{"formula": "amorphous In-Ga-Zn-O (In:Ga:Zn = 1:3:6)", "case": "O atom (neighbours Ga at 1.94 Å (which has 5 O), Zn at 1.95 Å (3 O), Zn at 2.05 Å (5 O), In at 2.23 Å (6 O); 3.09 Å from the defect) at an O vacancy (charge +1; the missing O was bonded to 1 Ga and 3 Zn; nearest metals Zn at 1.8 Å, Zn at 2.1 Å, Zn at 2.3 Å, Ga at 2.7 Å and Zn at 2.9 Å)", "xc": "r²SCAN", "remark": "a learned potential made the glass; this form is never the stable one in HSE06", "integrated s spin density within the atom's PAW sphere [electrons]": 0.004, "p-orbital spin population in the atom's PAW sphere [electrons]": 0.044}
{"formula": "4H-SiC(0001):H", "case": "reaction NH3(g) + H* → NH2* + H2(g) (exchange with a surface group; the two bonds swap partners) at a surface Si atom, A = 0.98 nm² per surface cell", "xc": "r2SCAN+rVV10", "Bader atomic charge Q(Si) of the reacting atom in the transition-state structure [e]": 2.97, "Bader atomic charge Q(N) of the reacting atom in the transition-state structure [e]": -1.42}
{"formula": "gas-phase reaction Zr(MeCp)Et3 → Zr(MeCp)HEt2 + C2H4", "xc": "transition-state theory on ωB97M-V", "remark": "not checked against measurements; the saddle lies below the separated products", "log10 of the HPL rate constant k∞ in s⁻¹ at 200 °C": 1.3, "log10 of the HPL rate constant k∞ in s⁻¹ at 300 °C": 3.3, "log10 of the HPL rate constant k∞ in s⁻¹ at 400 °C": 4.7}
{"formula": "bare W(110)", "case": "inhibitor layer of butylphosphonic acid (bound by BuPO3H2 → PC4H10O3* + ½ H2), 1.48 nm² cell", "xc": "RPBE//r2SCAN+rVV10", "remark": "r2SCAN+rVV10 missed its lab check on layers' densities and losses; its electronic state is in doubt", "saturation coverage θ_sat (filled until no sites remain or further molecules gain over 2.0 eV less than the first) [molecules per nm²]": 4.7}
{"formula": "(11-20) slab in vacuum with 10 cation layers cleaved from bulk wurtzite GaN (space group P6_3mc)", "case": "with 1 adsorbed HF per face in a 29 Å² surface unit cell", "xc": "one-shot HSE06 on r2SCAN+rVV10 orbitals and geometries", "remark": "not checked against measurements; sensitive to the arrangement of H", "ionisation energy change ΔIE from the bare film (bulk band-edge reference, two-face average) [eV]": 0.94}
{"formula": "β-Si3N4(0001) surface bearing 6.0 NH2 and 6.0 NH per nm², with 5.3 HCl per nm² adsorbed", "case": "surface area of 1.50 nm² per cell", "xc": "r2SCAN+rVV10", "mean Bader charge (added Cl held by hydrogen bonds alone) [e]": -0.77}
{"formula": "θ-CuAl2(001) slab with Al termination and a CN adsorbate layer", "case": "in-plane cell area 1.46 nm²", "xc": "rev-vdW-DF2", "remark": "not checked against measurements", "mean formation energy per adsorbate at 0.7 per nm², referenced to CH4(g), NH3(g) and H2(g) [eV]": 2.12, "mean formation energy per adsorbate at 2.7 per nm², referenced to CH4(g), NH3(g) and H2(g) [eV]": 2.22}
{"formula": "gas-phase negative ion formation via e⁻ + SiCl3(NiPr2) → SiCl2(NiPr2) + Cl⁻", "xc": "ωB97M-V//ωB97X-D3(BJ)", "remark": "not checked against measurements", "0 K thermochemical limit for the reaction [eV]": 1.26}
{"formula": "amorphous In-Zn-O with In:Zn = 2:1", "case": "In atom (neighbours O at 2.04, 2.12, 2.18, 2.25, 2.26 and 2.60 Å; nearest metal In at 3.14 Å; 5.74 Å from the defect) at an O vacancy (charge +1; the missing O was bonded to 1 In and 3 Zn; nearest metals Zn at 1.9 Å, Zn at 2.4 Å, In at 2.4 Å, Zn at 2.5 Å and In at 3.3 Å)", "xc": "LAK on r2SCAN geometries", "remark": "not checked against measurements; a learned potential made the glass; the isotropic part lacks core polarization; this form is never the stable one in HSE06", "A_iso(¹¹⁵In) [MHz]": 47.6, "principal hyperfine parameter A_ii of ¹¹⁵In (smallest in magnitude) [MHz]": 45.3, "¹¹⁵In hyperfine interaction along the principal axis of second-strongest coupling [MHz]": 45.6, "principal ¹¹⁵In hyperfine coupling constant of greatest magnitude [MHz]": 51.9}
{"formula": "Ru(0001), with a quarter layer of O in hcp hollows (2×2)", "case": "surface Ru atom (bonded to H, O and 9 Ru; 1.1 Å below the adsorbate-free surface's top heavy atom; one of 2 alike) beside reacted AlH3(NMe3) (split into C3H11AlN (on O and Ru) and H (on Ru)), coverage 0.99 per nm²", "xc": "r2SCAN ΔSCF on r2SCAN+rVV10 geometries", "remark": "its lab check passed, but had no case like this; other products may be lower", "Ru 3d5/2 core-level binding energy (CLBE, Fermi-level reference, aligned to one measured peak) [eV]": 279.98, "Ru 3d5/2 chemical shift referenced to the substrate's own Ru 3d5/2 line [eV]": -0.02, "initial-state component of the Ru 3d5/2 binding energy shift with respect to the substrate line [eV]": 0.07, "Ru 3d5/2 final-state shift vs. the substrate line [eV]": -0.09}
{"formula": "surface dissociation step Hf(NH2)Cl4* + * → Hf(NH)Cl4* + H* on Hf/N-terminated HfN(100)", "xc": "harmonic transition-state theory on RPBE//rev-vdW-DF2", "remark": "the program warned about an electronic state", "log10 of the forward rate constant in s⁻¹ at 200 °C": -1.1, "log10 of the forward rate constant in s⁻¹ at 300 °C": 1.3, "log10 of the forward rate constant in s⁻¹ at 400 °C": 3.0, "log10 of the reverse rate constant in s⁻¹ at 300 °C, per site at unit coverages": -3.4}
{"formula": "low-density a-InGaZnO4 model with ρ = 5.24 g·cm⁻³", "case": "O atom (bonded to 2 Ga and 1 Zn; 2.80 Å from the defect) at an O vacancy holding one H (charge +1; as H on metal; the missing O was bonded to 2 In and 1 Ga; nearest metals Ga at 1.8 Å, In at 2.3 Å, In at 2.4 Å, Ga at 3.3 Å and In at 3.4 Å)", "xc": "HSE06 on r2SCAN geometries", "remark": "such values missed their lab check; a learned potential made the glass", "nuclear quadrupole coupling constant C_Q of ¹⁷O [MHz]": 5.61}
{"formula": "monoclinic HfO2, space group P21/c, doped with europium (12.5% of cation sites) and containing 3.12% compensating oxygen vacancies", "case": "fully relaxed Hf28Eu4O62 supercell, one special quasi-random structure", "xc": "HSE06", "remark": "not checked against measurements", "mean optical dielectric constant": 4.18}
{"formula": "Al on the Sc site at the coincidence interface between Al3Sc(111) and Ta-terminated TaN(0001) in the WC structure", "case": "antisite substitution for Sc at a distance of 3.6 Å from the interface plane, one antisite per 0.87 nm², 1:4 surface-cell coincidence, 0° rotation, strain on TaN -1.6% and -1.6%", "xc": "r²SCAN", "remark": "not checked against measurements; an idealized interface, with no sites tried inside the TaN", "E_seg relative to a substitutional site in bulk Al3Sc (negative if bound) [eV]": -0.08}
{"formula": "dissociative electron ionisation of an isolated CrF molecule into Cr⁺, neutral F and 2 outgoing electrons", "xc": "PBE0-D3(BJ)//ωB97X-D3(BJ)", "remark": "not checked against measurements", "0 K thermochemical limit for the reaction [eV]": 11.82}
{"formula": "NO-covered N/Ti-terminated TiN(100)", "case": "in-plane cell area 1.07 nm²", "xc": "RPBE//rev-vdW-DF2", "remark": "not checked against measurements; a forced packing, past saturation", "mean adsorption energy per adsorbate at 17.7 per nm² (negative values mean binding) [eV]": -0.34}
{"formula": "gas-phase dissociative ionization e⁻ + Zn(OEt)2 → Zn(OEt) + OEt⁺ (rearranged) + 2 e⁻", "xc": "ωB97M-V//ωB97X-D3(BJ)", "remark": "not checked against measurements", "0 K thermochemical limit for the reaction [eV]": 9.79}
{"formula": "monoclinic hafnium oxide", "case": "tantalum at an interstitial site, charge -2, spin 1/2, about C1 symmetry, nucleus: O with 4 Hf at 2.16 to 2.25 Å, 3.06 Å from the atom with the most spin", "xc": "r2SCAN on HSE06 geometries", "remark": "this charge is never the stable one; in a test radical the isotropic part was over 25% off the all-electron value", "isotropic ¹⁷O hyperfine constant A_iso [MHz]": -55.6, "b(¹⁷O) in A∥ = a + 2b [MHz]": -8.51}
{"formula": "uncovered (111) face of CoSi2 with a terminal silicon–cobalt–silicon trilayer", "case": "O atom (bonded to C; one of 5 alike) of intact adsorbed Mo(CO)6, θ = 0.91 nm⁻²", "xc": "r2SCAN+rVV10", "remark": "at best metastable, as a reacted form is lower", "d(O–C) [Å]": 1.14, "height above the topmost non-hydrogen atom of the adsorbate-free surface [Å]": 3.3}
{"formula": "indium phosphide (InP)", "case": "complex of an indium vacancy and hydrogen at an interstitial site, global-minimum configuration found for each charge state", "xc": "DD-r2SCAN", "V_rel (q = -1, E_F = VBM) [Å³]": -8.5, "ΔV_rel (q = -1, E_F = E_C) [Å³]": -22.5, "biaxial strain coefficient of the defect formation energy ((001) plane, tensile positive), lowest value over all orientations, charge state -1, Fermi energy at the valence-band edge [meV/%]": 16, "(dE_f/dε_∥)_max over orientations, (001) biaxial strain, tension positive, q = -1, E_F = E_VBM [meV/%]": 43, "strain derivative of the defect formation energy for uniaxial stress along [110] (tensile strain positive), charge state -1, E_F at the VBM, minimum over defect orientations [meV/%]": -5, "strain coefficient of the formation energy (tension positive) for uniaxial loading along [110] with free lateral relaxation, most positive over orientations, charge -1, Fermi level at E_V [meV/%]": 29}
{"formula": "gas-phase dissociation PCl2(NHtBu)⁺ → PCl(NHtBu)⁺ + Cl", "xc": "ωB97M-V//ωB97X-D3(BJ)", "remark": "not checked against measurements; the ion is at best metastable", "dissociation energy at 0 K [eV]": 1.41}
{"formula": "Ir dissolved interstitially in low-k organosilicate glass (SiCOH) with two CH3 groups for every three Si", "case": "for q = 0, averaged over cells with only the lowest-energy site of each counted", "xc": "DD-PBE0 on r2SCAN geometries", "remark": "not checked against measurements; the glass is a bond-switching model", "incorporation energy relative to an isolated Ir atom [eV]": -1.86}
{"formula": "surface reaction BHOC(CH3)(CHC(CH3)(O))_ads → acac_ads + BH_ads on Co(0001)", "case": "acac: acetylacetonate", "xc": "rev-vdW-DF2", "remark": "this method missed its lab check", "activation energy from the adsorbed reactant [eV]": 1.13}
{"formula": "Rh(110) with one Rh atom 1.2 Å below the surface replaced by Mo", "xc": "rev-vdW-DF2", "Δz of Mo from the topmost clean-surface atoms (positive outward) [Å]": -1.15, "shift of Mo from its lattice site [Å]": 0.05, "nearest-neighbor Mo–Rh distance [Å]": 2.57, "Bader charge on Mo [e]": 0.98, "Δr_max (host atoms) [Å]": 0.05}
{"formula": "corundum (alumina)", "case": "cobalt at an interstitial site, spin-polarized, total moment 1 μB at charge state 0 and 0 μB at charge state -1", "xc": "HISS", "remark": "one charge is never the lowest (negative U); a lower electronic state was found; such values missed their lab check", "vertical photoionisation energy for electron release from charge state -1 [eV]": 3.26, "E_em for hole capture at q = -1 (vertical, if radiative) [eV]": 6.19}
{"formula": "gas-phase dissociative electron attachment e⁻ + MoO(OMe)2 → Mo(OMe)2 + O⁻", "xc": "CCSD(T)//ωB97X-D3(BJ)", "remark": "not checked against measurements; some of this molecule's thresholds have a large triples correction; a ground state's spin is unsure", "0 K thermochemical limit for the reaction [eV]": 5.55}
{"formula": "gaseous NiCl2", "case": "10 Pa in 100 Pa N2", "xc": "unimolecular rate theory on ωB97M(2)//PBE0-D3(BJ)", "remark": "the same calculation in ωB97M-V missed its lab check on main-group rates; the vapour is mostly oligomers, which may decompose faster; faster routes may be missing", "common logarithm of the upper bound to the total single-step unimolecular thermal decomposition rate by the monomer route in s⁻¹ at 100 °C": -40.6, "common logarithm of the upper bound to the total single-step unimolecular thermal decomposition rate by the monomer route in s⁻¹ at 200 °C": -28.6, "common logarithm of the upper bound to the total single-step unimolecular thermal decomposition rate by the monomer route in s⁻¹ at 300 °C": -20.9, "common logarithm of the upper bound to the total single-step unimolecular thermal decomposition rate by the monomer route in s⁻¹ at 400 °C": -16.0}
{"formula": "SiO2 (amorphous, dried, strained and exposed Si, free OH: 1.4/nm²)", "case": "Hf atom (in Br3Hf; bonded to 3 Br, and to 2 O of the surface) of reacted HfBr4 (split into Br3Hf (on O and Si) and Br (on Si)), θ = 0.69 nm⁻²", "xc": "r2SCAN ΔSCF on r2SCAN+rVV10 geometries", "remark": "its lab check passed, but had no case like this; one small patch, and a learned potential made the glass; the surface is metastable, as it has a lower form; its calibration, in a metal, may not carry over; other products may be lower; less sure for a transition metal in a compound", "Hf 4f7/2 core ionization energy (relative to the vacuum level of the surface with no adsorbate, calibrated using one experimental peak) [eV]": 22.79}
{"formula": "reaction Hacac* → acac* + H* on Ru/Si-terminated CsCl-type RuSi(110)", "case": "Hacac: acetylacetone (enol), acac: acetylacetonate", "xc": "RPBE//rev-vdW-DF2", "transition-state energy referenced to the vapour-phase reactant [eV]": 1.21}
{"formula": "palladium silicide (Pd2Si)", "sg": "P-62m, No. 189", "case": "Pd-rich by 0.2 at.%", "xc": "r2SCAN + dilute-defect thermodynamics", "remark": "this method missed its lab check on diffusion in compounds; a lower path may exist; may depend on the cell's size; the crystal distorts easily, so it may depend on the cell", "total effective activation energy along c for diffusion by vacancy pairs (divacancies) at 300 °C, formation plus migration [eV]": 2.14}
{"formula": "gallium phosphide (GaP)", "sg": "P6_3mc, No. 186", "case": "IDB*-type inversion domain boundary on the (10-10) plane, spacing between periodic images d = 30 Å", "xc": "TASK on r2SCAN geometries", "remark": "not checked against measurements; a shift away from the gap comes only from the repetition", "calculated band-gap shrinkage [eV]": 0.038, "valence-band offset relative to the perfect crystal (positive when the edge is higher) [eV]": -0.012, "conduction band offset relative to the perfect crystal (positive upward) [eV]": -0.050}
{"formula": "amorphous In-Ga oxide (In:Ga = 1:2)", "case": "O atom (bonded to 1 In and 2 Ga; 3.49 Å from the defect) at an O vacancy (charge 0; the missing O was bonded to 1 In and 3 Ga; nearest metals In at 1.8 Å, Ga at 1.9 Å, Ga at 2.3 Å, Ga at 2.3 Å and Ga at 3.2 Å)", "xc": "LAK on r2SCAN geometries", "remark": "such values missed their lab check; a learned potential made the glass", "nuclear quadrupole coupling constant C_Q of ¹⁷O [MHz]": 4.51}